Calculated properties

| crystal | symmetry | system | functional | mean distance to the nearest neighbour [Å] | shortest distance from Si to its first shell of neighbours [Å] | longest distance from Si to its first shell of neighbours [Å] |
|---|---|---|---|---|---|---|
| Co2Ni2GeSi3 | Pm | +2.4% biaxial strain in (001), no Poisson relaxation | GGA-PBE | 2.326 | 2.298 | 2.766 |